{"formula": "Ce-alloyed polar Pca2₁ ZrO₂ with Ce on 6.25% of cation sites", "case": "(111)-oriented film, ε = -2% (biaxial), one Zr₃₀Ce₂O₆₄ special quasirandom structure, monodomain, x1 along the long cell axis, x3 along P referenced to fluorite", "xc": "LDA", "remark": "not checked against measurements", "elastic stiffness C11 [GPa]": 425, "elastic stiffness C22 [GPa]": 401, "elastic stiffness C33 [GPa]": 367, "elastic stiffness C23 [GPa]": 143, "elastic stiffness C13 [GPa]": 152, "elastic stiffness C12 [GPa]": 190}
{"formula": "bromine transfer from adsorbed SiBr₄ to the Si-terminated HfSi(210) surface (b < c < a setting) to form adsorbed SiBr₃", "xc": "rev-vdW-DF2", "remark": "not checked against measurements", "surface reaction energy ΔE, each adsorbate in its own cell [eV]": -2.45}
{"formula": "Si–C bond scission by water in the low-k SiOCH cluster model SiF₃–CH₃ under aqueous conditions", "case": "no further explicit waters, etchant at 1 mol/L, direct path with no adduct", "xc": "ωB97M-V/SMD//B3LYP-D4", "remark": "this method missed its lab check", "maximum Gibbs energy rise from the reactants or any minimum to a later transition state at 25 °C [kJ/mol]": 194.2, "log10 of the reaction rate per bond in 1/s from the Eyring equation for pure water at 25 °C": -21.2}
{"formula": "amorphous InGaZnO4", "case": "In atom (bonded to 6 O; 3.62 Å from the defect) at interstitial H (charge -1; as H on metal; nearest metals Zn at 1.7 Å, Zn at 1.7 Å, In at 2.6 Å, Ga at 3.3 Å and Zn at 3.3 Å)", "xc": "HSE06 on r²SCAN geometries", "remark": "such values missed their lab check, which had only other elements; a learned potential made the glass; usually not the lowest form at this charge", "¹¹⁵In quadrupole coupling C_Q (eQV_zz/h) [MHz]": 117}
{"formula": "model W native-oxide surface (amorphous WO₃, 4.1 OH sites/nm²) with respect to amorphous SiO₂ (4.1 OH sites/nm²)", "case": "initial uptake of tetrakis(ethylmethylamido)hafnium with no inhibitor, P_prec = 10 Pa", "xc": "transition-state theory on optB88-vdW//r²SCAN+rVV10 (no better than guessing on published processes)", "remark": "r2SCAN+rVV10 missed its lab check on sticking probabilities; first steps on ideal surfaces, not a film's selectivity; one patch of a glass that a learned potential made; the slab has a lower form; this approach missed its lab check on selectivity; uptake on SiO2 may be too high; uptake on oxidised W may be too high", "lg of the uptake rate on surface-oxidised W relative to that on SiO₂, at 150 °C": 0.0, "lg of the uptake rate on surface-oxidised W relative to that on SiO₂, at 250 °C": 0.0, "lg of the uptake rate on surface-oxidised W relative to that on SiO₂, at 350 °C": 0.0}
{"formula": "reaction of the F⁻ anion with Si(CH₃)(OH)₂–NHSiH₃ (model compound for SiCN) that cleaves the Si–N linkage in water", "case": "3 additional explicit water molecules, 1 M etchant, associative mechanism", "xc": "DLPNO-CCSD(T)/CBS//B3LYP-D4 plus ωB97M-V/SMD solvation", "remark": "this method missed its lab check; the change with temperature is unreliable; ωB97M-V's Si-N barriers are far below those from measured etch rates", "log10(k_Eyring/s⁻¹) per bond at 80 °C with 1 mol/L etchant": -1.1}
{"formula": "Ru(EtCp)2 adsorbed on Ru(0001) precovered with 1.3 (EtCp) per nm²", "case": "slab cell with a surface area of 1.59 nm²", "xc": "rev-vdW-DF2", "q_Bader(ads) [e]": -0.09, "ΔWF on adsorption [eV]": -0.61, "highest harmonic vibrational frequency of the adsorbate [cm^-1]": 3145}
{"formula": "baddeleyite-type hafnia", "case": "Se_O, most favourable atomic arrangement for each defect charge", "xc": "DD-r²SCAN", "remark": "not checked against measurements", "(2+/0) thermodynamic transition level above the valence band edge [eV]": 2.62, "d(ET − EV)/dp, +2/0 level [meV/GPa]": -9, "rate of change with pressure of EC − ET for the (+2/0) level [meV/GPa]": 17}
{"formula": "amorphous SiOC (9 at.% C, no H, modeled as Si₄₂C₁₀O₆₄)", "case": "one N2 molecule, min.-energy site, 1 cell, d(center–nearest atom) = 3.22 Å in pristine glass, min. contact d(N···O) = 3.04 Å", "xc": "r²SCAN on r²SCAN+rVV10 geometries", "remark": "not checked against measurements; the glass is a bond-switching model; for the intact gas, which may also react with the glass", "insertion energy (from the gas phase, negative when bound) [eV]": -0.09}
{"formula": "the aqueous reaction H2O2 + SiH(GeH3)(SiH3)2 → H2O + SiH(GeH3)(SiH3)(OSiH3)", "case": "undissociated molecules at 1 mol/L in pure water, no explicit solvent", "xc": "DLPNO-CCSD(T)/CBS//B3LYP-D4 plus ωB97M-V/SMD solvation", "remark": "checked against only a few measurements", "Gibbs free energy of reaction at 25 °C [kJ/mol]": -487.8}
{"formula": "molybdenum (321) surface with adsorbed NH₃", "case": "slab cell with a surface area of 1.11 nm²", "xc": "rev-vdW-DF2", "remark": "at best metastable in rev-vdW-DF2", "work function of the adsorbate-covered surface at 9.0 per nm² [eV]": 2.37, "mean net charge per adsorbate from Bader analysis, coverage 9.0 per nm² [e]": -0.12}
{"formula": "4H-silicon carbide", "case": "Oᵢ-P_Si pair, most favourable atomic arrangement for each defect charge", "xc": "DD-r²SCAN", "remark": "not checked against measurements", "lowest principal value of the force dipole tensor at defect charge q = +1, Fermi level at the top of the valence band (positive when it dilates the crystal) [eV]": 0.6, "intermediate principal value of the elastic dipole tensor (positive = expansive) for charge state +1, Fermi level at the VBM [eV]": 5.9, "maximum eigenvalue of the elastic dipole tensor Pij for q = +1 and EF = E_VBM (positive = expansive) [eV]": 24.7}